Calculated properties

r2SCAN predicts that triclinic Ti4GeSi7 in P-1, triclinic has a mean phonon frequency (Ti) of 266 cm-1, a mean phonon frequency (Ge) of 190 cm-1 and a mean phonon frequency (Si) of 300 cm-1.
r2SCAN+rVV10 gives orthorhombic GaScBa2Se5 in Cmc2_1, orthorhombic (at 300 K) a median speed (heat carriers along the worst direction) of 1.4 km/s and a median lifetime (heat carriers along the worst direction) of 24 ps.
r2SCAN predicts that tetragonal inverse spinel zinc germanate has a mean on site force constant (Zn) of 166 N/m, a mean on site force constant (Ge) of 425 N/m and a mean on site force constant (O) of 237 N/m.
r2SCAN with spin–orbit coupling gives hole carriers in monoclinic VAs2 (vanadium diarsenide) in C2/m, monoclinic (remark: The undoped crystal's own electrons and holes change the coefficient by 10 μV/K or more up to 10²¹ per cm³ at 300 K, up to 10²¹ at 600 K and up to 10²¹ at 900 K, and the second set's often at heavier doping and lower temperature too. Those values, of which some even have their sign reversed, hang on the overlap, and on giving electrons and holes the same relaxation time. r2SCAN can close a real gap. HSE06 gives these bands no gap) a Seebeck coefficient at 900 K (doping 1e+18 per cm³) of -15 μV/K, a Seebeck coefficient at 900 K (doping 1e+19 per cm³) of -15 μV/K, a Seebeck coefficient at 900 K (doping 1e+20 per cm³) of -9 μV/K and a Seebeck coefficient at 900 K (doping 1e+21 per cm³) of 48 μV/K.
r2SCAN with spin–orbit coupling predicts that hole carriers in orthorhombic KAuO2 (potassium aurate) in Pmmm, orthorhombic has a highest power factor over relaxation time (300 K) of 14 ×10¹⁰ W/(m K² s), a highest power factor over relaxation time (600 K) of 38 ×10¹⁰ W/(m K² s) and a highest power factor over relaxation time (900 K) of 56 ×10¹⁰ W/(m K² s).
r2SCAN and r2SCAN+rVV10 gives Tl2Pb(SeO4)2 in R-3m (remark: has imaginary modes) an electronic permittivity of 4.01, a refractive index of 2.00, a birefringence of 0.005, a reflectance below the gap of 0.111, an electronic polarisability of 24.8 Å³ per formula unit and a highest polar longitudinal frequency of 901 cm-1.
r2SCAN with spin–orbit coupling gives conduction-band electrons in cubic ZrCa6O8 in Fm-3m, cubic a Seebeck coefficient at 300 K (doping 1e+18 per cm³) of -562 μV/K, a Seebeck coefficient at 300 K (doping 1e+19 per cm³) of -366 μV/K, a Seebeck coefficient at 300 K (doping 1e+20 per cm³) of -180 μV/K and a Seebeck coefficient at 300 K (doping 1e+21 per cm³) of -52 μV/K.
r2SCAN+rVV10 gives monoclinic Y2LaCs3S6 in C2/m, monoclinic a mean phonon frequency (Cs) of 64 cm-1, a mean phonon frequency (La) of 114 cm-1, a mean phonon frequency (Y) of 144 cm-1 and a mean phonon frequency (S) of 208 cm-1.
r2SCAN gives BaCaGaF7 in P2/c a strongest infrared line of 295 cm-1, a strongest infrared line's intensity of 214 km/mol, a total infrared intensity of 2393 km/mol and a highest polar longitudinal frequency of 581 cm-1.
HSE06 with spin–orbit coupling predicts that electrons in SrInAsO in P63mc has a Seebeck coefficient at 900 K (doping 1e+18 per cm³) of -410 μV/K, a Seebeck coefficient at 900 K (doping 1e+19 per cm³) of -222 μV/K and a Seebeck coefficient at 900 K (doping 1e+20 per cm³) of -94 μV/K.
r2SCAN predicts that rhombohedral IrV3Hf2 in R-3m, rhombohedral has an electron phonon coupling lambda of 0.16, a three lowest branches share of lambda of 13 %, a superconducting temperature of 0.00 K, a superconducting temperature anisotropic of 0.00 K, a Sommerfeld coefficient with phonon enhancement of 6.3 mJ/(K² mol of formula units) and a states of both spins at Fermi level of 0.38 per eV per atom.
r2SCAN gives hexagonal CaP (calcium monophosphide) in P-62m, hexagonal (at 600 K) a frequency below which heat is carried (50%) of 96 cm-1 and a frequency below which heat is carried (90%) of 192 cm-1.
r2SCAN gives Ca4Ir6O19 in I23 (remark: has imaginary modes; may be too low, without LO-TO splitting) a highest phonon frequency of 699 cm-1.
r2SCAN gives rhombohedral Ba7ZrB6O18 in R-3, rhombohedral a rms displacement at 298 K (O, c) of 0.105 Å and a rms displacement at 298 K (O, perpendicular to c) of 0.114 Å.
r2SCAN with spin–orbit coupling gives holes in Rb4SnO4 in P-1 (remark: The holes are so heavy that they may hop rather than move in bands, which the calculation assumes) a Seebeck coefficient at 600 K (doping 1e+18 per cm³) of 784 μV/K, a Seebeck coefficient at 600 K (doping 1e+19 per cm³) of 585 μV/K, a Seebeck coefficient at 600 K (doping 1e+20 per cm³) of 387 μV/K and a Seebeck coefficient at 600 K (doping 1e+21 per cm³) of 191 μV/K.
r2SCAN with spin–orbit coupling predicts that hole carriers in tetragonal CuAg3S2 in I4_1/a, tetragonal (remark: The undoped crystal's own electrons and holes change the coefficient by 10 μV/K or more up to 10¹⁸ per cm³ at 900 K, and the second set's often at heavier doping and lower temperature too. Those values hang on the gap, and on giving electrons and holes the same relaxation time. r2SCAN usually makes a gap too narrow. HSE06 gives these bands a gap of 1.94 eV) has a Seebeck coefficient at 600 K (doping 1e+18 per cm³) of 763 μV/K, a Seebeck coefficient at 600 K (doping 1e+19 per cm³) of 565 μV/K, a Seebeck coefficient at 600 K (doping 1e+20 per cm³) of 366 μV/K and a Seebeck coefficient at 600 K (doping 1e+21 per cm³) of 170 μV/K.